DFT results

crystal; symmetry; case; functional; remark; result
B-Ta2O5; C2/c; Sb on Ta's site; DD-RSH-CAM; -; 300 K emission peak width (FWHM) for capture of a CBM electron by the +1 charge state 0.79 eV
bare Mo(110); -; bis(acetylacetonato)dioxomolybdenum adsorbed, 1.54 nm² cell; optB88-vdW//r2SCAN+rVV10; "not checked against measurements; the adsorbed molecule has a nearly broken bond"; molecular adsorption energy, E(surface + molecule) − E(surface) − E(molecule) -5.69 eV